Computed values

ScZrFe₄ [No. 216], (210) facet by DFT-r2SCAN => γ_surf 2.40 J m⁻²
Na₂₃Ag(CN₂)₁₂ [No. 8] by DFT-r2SCAN => magnetization M 0.00 μB per atom
GaSbO₃ [No. 148] by DFT-r2SCAN => G-modulus 22 GPa, E-modulus 54 GPa
SnSe2 [Fd-3m] by DFT-HSE06 => calculated VBM–CBM gap 0.95 eV; vs expt.: SnSe2 (P-3m1): band gap 1.0 eV
KNaSr2Ti2Ta2N8 [P4mm] by DFT-r2SCAN => E_form -1.30 eV/atom
FeCo₃Al₄ [No. 229] by DFT-r2SCAN => E_form -0.45 eV/atom
Zr₅TlB₈Bi [No. 156] by r2SCAN+rVV10 => density 7.88 g/cm³, electronic DOS g(EF) 0.134 per eV per atom
YAlO3 [Pnma], interstitial Cu by the study of a defect (r2SCAN, against HSE06's band edges) => ΔEf of the defect at midgap under optimal growth conditions for its formation 6.23 eV, formation energy of interstitial Cu at mid-gap, referenced to elemental Cu 6.23 eV
IrBi₂ [No. 14], (111̄) facet by DFT-r2SCAN => γ_surf 0.91 J m⁻²
SrO₂ (strontium peroxide) [No. 139] by DFT-r2SCAN => Wulff-shape surface energy Σγ_hkl A_hkl/ΣA_hkl 0.47 J m⁻², fractional area of the dominant set of symmetry-equivalent faces on the Wulff polyhedron 51 %, flatness of the Wulff construction 1.96, Wulff shape elongation 1, Wulff shape sphericity Ψ 0.76, formation energy at a particle size of 5 nm -2.023 eV/atom
U2B2O8(SeO3) [P-1] by r2SCAN+D4 => density 5.44 g/cm³, energy relative to competing phases 24 meV/atom
Ni2Ge [P63/mmc], (0001) surface, no spin by DFT-r2SCAN => γ_surf 1.47 J m⁻²
Nb₃Se₈Br₄ [No. 68] by r2SCAN+rVV10 => largest site-resolved magnetic moment 0.40 μ_B, magnetic polarization J 0.00 T, energetic preference for ferromagnetism over the lowest-lying alternative ordering -2 meV per magnetic atom
YCuSb [No. 194], (0001) facet by DFT-r2SCAN => work function Φ 2.37 eV
Hf₃Os₂Pd₂ [No. 139] by DFT-PBEsol => G-modulus 93 GPa, E-modulus 243 GPa
CsHf₈Zn₂Bi₄ [No. 123] by r2SCAN+rVV10 => density 10.61 g/cm³, crystal binding energy relative to isolated atoms 4.78 eV/atom, electronic DOS g(EF) 0.543 per eV per atom
Pb3CdRu4O14 [R-3m], (11-20) surface by DFT-r2SCAN => γ_surf 1.00 J m⁻²
Ba2CeYTi2N6 [Cc] by DFT-r2SCAN (remark: the magnetic order is undecided) => largest site-resolved magnetic moment 0.91 μ_B, magnetic polarization J 0.06 T, energetic preference for ferromagnetism over the lowest-lying alternative ordering 0.0 meV per magnetic atom
BeCdSn2P4 [I-4] by derived from a search for surface states (r2SCAN) (remark: may differ on a face or cut of like energy) => surface-to-bulk band gap ratio (semilocal DFT) 59 %
TaNbIr [No. 35], (001) facet by DFT-r2SCAN => r2SCAN-calculated energy of nondissociative adsorption of CH₄ -0.27 eV
ordered GeSe₀.₅S₀.₅ [No. 174] by DFT-HSE06 => volume per atom 31.9 Å^3/atom
SrAg2GeS4 [P3221], (10-10) surface by r2SCAN+rVV10 => IP 4.64 eV
NaNbO3 [Fd-3m] by DFT-r2SCAN => G-modulus 76 GPa, E-modulus 186 GPa
Hf4Zr8C8S5 [P-6m2] by DFT-r2SCAN => magnetization M 0.00 μB per atom
BeSiO3 [Ibam] by PBE0 => calculated VBM–CBM gap 8.27 eV
MnFe₄Hg [No. 63] by DFT-r2SCAN (remark: the magnetic order is undecided) => largest site-resolved magnetic moment 3.72 μ_B, magnetic polarization J 2.01 T, abs(P(EF)) 54 %, energetic preference for ferromagnetism over the lowest-lying alternative ordering 2 meV per magnetic atom
ZrFe₄P₂ [No. 136], (211) facet by DFT-r2SCAN => work function Φ 4.31 eV
Zn2Ga2S5 [C2] by DFT-r2SCAN => volume per atom 20.6 Å^3/atom
chalcopyrite magnesium silicon arsenide by r2SCAN+rVV10 => incompressibility 67 GPa
chalcopyrite lithium indium telluride [No. 122] by the study of doping limits (r2SCAN+rVV10, against HSE06's band edges) => n-type doping limit (E_CBM − EF) 0.47 eV
Ta₂₇Se₈S₄ [No. 12] by DFT-r2SCAN => E_form -0.53 eV/atom
Be2Ge2AsP3 [Pc] by DFT-r2SCAN => E_form -0.31 eV/atom